Computed values

Q: What does PBEsol on HSE06 geometries give for B_Ga-Be_Ga in gallium nitride (charge 0, spin 1/2, about Cs symmetry, nucleus: Be with 3 N at 1.70 to 1.71 Å, part of the defect, 2.83 Å from the atom with the most spin)?
A: The isotropic part of the beryllium-9 hyperfine coupling tensor is -0.37 MHz, the ⁹Be anisotropic hyperfine parameter b (A∥ = a + 2b) is -0.35 MHz, the beryllium-9 nuclear quadrupole coupling constant (NQCC) is 2.05 MHz and the ∫(ρ↑ − ρ↓) dV over the atom's Voronoi cell is 0.005 electrons.

Q: What does r2SCAN on HSE06 geometries give for Pt_Si-Sn_Si in silicon (charge +1, spin 1/2, about Cs symmetry, nucleus: Si with 4 Si at 2.35 Å, 3.76 Å from the atom with the most spin, mean of 2 alike)?
A: The ∫(ρ↑ − ρ↓) dV over the atom's Voronoi cell is 0.029 electrons.

Q: What does PBEsol ΔSCF on r2SCAN+rVV10 geometries give for a C atom (bonded to 3 H and N; C-N 1.50 Å; one of 3 alike) of intact adsorbed Hf(NEtMe)4 on pristine β-Si3N4(0001) (coverage 0.67 per nm²) (remark: not checked against measurements; the surface is metastable, as it has a lower form; partly dissociated, with a bond stretched by over 18%)?
A: The core-level C 1s binding-energy shift relative to C bonded to 3 H and N in gaseous Hf(NEtMe)4, a mean over 4 such atoms is 0.35 eV.

Q: What does r2SCAN give for In2O3:Te (Ia-3, [Te] = 9.5×10²⁰ cm⁻³, 3.12% of In sites) (periodic array of neutral dopants, site beside 6 O, at the undoped r2SCAN lattice, site symmetry 3) (remark: not checked against measurements; another form is close in energy, and other methods may prefer it)?
A: The SOC-induced change in E_F − E_CBM (undoped host, rigid-band approximation, same electron concentration) is -0.001 eV.